Calculations on the gas-phase reaction ReF6 + NH3 → ReF5(NH2) + HF with PBE0-D3(BJ) (remark: spin-orbit coupling is treated only roughly) yield an absolute wavenumber of the transition state's imaginary normal mode of 406 cm⁻¹, a length of the N-H bond being cleaved at the first-order saddle point of 1.392 Å, a length of the Re-F bond being cleaved at the first-order saddle point of 2.324 Å, a forming F-H bond length in the transition state of 1.049 Å and a forming Re-N bond length in the transition state of 2.031 Å.